DFT results

We ran r2SCAN on Y2Ni3Al (P63/mmc) and found that its ħω_p (intraband, unscreened) is 3.56 eV, its smallest eigenvalue of the unscreened plasma frequency tensor is 2.93 eV, its lowest plasmon energy is 14.31 eV, its quasi-static Q_LSPR (−ε_1/ε_2) at 633 nm is 0.24, its fraction of incident sunlight absorbed by an opaque specimen is 39 % and its T_vis of a 10 nm film is 23 %.